## rhombohedral NaGdSe2 (sodium gadolinium selenide) (R-3m), (11-20) surface plane, d_slab = 4.1 Å
r2SCAN results
largest spin moment on one atom: 7.032 μB

## orthorhombic ordered Ga0.75Al0.25P (I212121), neutral P monovacancy (next to 4 Ga), 32-atom supercell
MS1 results
largest spin moment on one atom: 0.086 μB

## triclinic K6CuSi2O8 (P-1)
vdW-DF2 results
largest spin moment on one atom: 0.524 μB

## Tl2MnSnTe4 (I-42m), (100) surface, 4.2 Å film
r2SCAN results
remark: not the ground state
largest spin moment on one atom: 4.537 μB